Crystal; Method; Remark; Reaction energy for separately adsorbed reactants and products [eV]
CH3CH2C* dissociation to CH3CHC* + H* at the (110) surface of molybdenum; RPBE//rev-vdW-DF2; not checked against measurements; 0.03